Calculated properties

Task: estimate the LDA on r2SCAN+rVV10 geometries result for the Pt(111)/wz-AlN(0001)/Pt(111) heterostructure under short-circuit conditions (8 cation planes thick, fcc Pt strained to fit the film, abrupt single-domain model, with 1 N added for each outermost cation at its top interface, at the bottom electrode) (remark: the same calculation in r2SCAN+rVV10 missed its lab check; an electrode reconstructed; includes any change in the interface's bonding).
Answer: n-type Schottky barrier for P away from the electrode relative to P toward it -0.04 eV